First-principles data

rupture of the Si–O linkage of Si(OSiH3)3-OSiH3 (a molecular model of SiO2) in water on attack by HO2⁻ (whose O–O linkage stays intact), associative attack at 1 molar etchant, with 3 more water molecules included explicitly
functional: r2SCAN-D4/SMD//B3LYP-D4
remark: this method missed its lab check
Gibbs free energy of association of the separated reactants into the reactant complex at 25 °C: 27.4 kJ/mol
ΔG‡(TS1) vs. separated reactants (Si–O formation, 25 °C): 38.6 kJ/mol
ΔG of the adduct intermediate with respect to the separate reactants at 25 °C: 7.0 kJ/mol
Gibbs free energy of TS2 (Si–O bond cleavage with H transfer) relative to the separated reactants at 25 °C: 52.2 kJ/mol
Gibbs free energy of the product complex relative to the separated reactants at 25 °C: 14.9 kJ/mol

the aqueous cleavage of the Nb-N bond of NbO(OH)2-NHNbO(OH)2 (a cluster model of the oxidised surface of a nitride of Nb) by F⁻, 3 further explicit waters, etchant at 1 mol/L, a path on which the metal first binds the new group
functional: r2SCAN-D4/SMD//B3LYP-D4
remark: this method missed its lab check; includes the metal's uptake of water; the metal may hold too few waters; forms with a further bridge, which can be much lower, were left out
Gibbs free energy of association of the separated reactants into the reactant complex at 25 °C: -81.5 kJ/mol
ΔG‡(TS1) vs. separated reactants (Nb–F formation, 25 °C): -61.0 kJ/mol
G(TS2) − G(separated reactants) for the Nb–N bond-breaking step at 25 °C: -73.9 kJ/mol

Si-O bond breaking by the H3PO4/H3O⁺ pair in the water-solvated Si(CH3)(OH)2-OSiH3 cluster model of a low-dielectric-constant organosilicate, associative reaction path, 1 M etchant as a preformed complex, 3 added explicit waters
functional: ωB97M-V/SMD//B3LYP-D4
remark: this method missed its lab check
Gibbs free energy of association of the separated reactants into the reactant complex at 25 °C: 21.6 kJ/mol
activation free energy ΔG‡ from the isolated reactants to TS1 at 25 °C (H transfer with formation of the Si-O bond): 81.7 kJ/mol
ΔG of the adduct intermediate with respect to the separate reactants at 25 °C: 77.6 kJ/mol
Gibbs free energy of TS2 (Si–O bond cleavage with H transfer) relative to the separated reactants at 25 °C: 83.4 kJ/mol
Gibbs free energy of the product complex relative to the separated reactants at 25 °C: 40.7 kJ/mol

the aqueous cleavage of the Si-Si bond of SiH(SiH3)(OH)-SiH3 (a cluster model of silicon) by HF with H3O⁺, 3 further explicit waters, etchant at 1 mol/L, its parts already together, associative path
functional: ωB97M-V/C-PCM//B3LYP-D4
remark: this method missed its lab check
Gibbs free energy of association of the separated reactants into the reactant complex at 25 °C: 25.8 kJ/mol
activation free energy ΔG‡ from the isolated reactants to TS1 at 25 °C (H transfer with formation of the Si-F bond): 94.6 kJ/mol
relative free energy ΔG of the adduct IM1 at 25 °C (separated reactants taken as zero): 79.5 kJ/mol
Gibbs free energy of the second intermediate (adduct) relative to the separated reactants at 25 °C: 23.7 kJ/mol
Gibbs energy of the third transition state relative to the separated reactants (Si-Si breaks and 2 H transfers, 25 °C): 132.3 kJ/mol
Gibbs free energy of the product complex relative to the separated reactants at 25 °C: -99.5 kJ/mol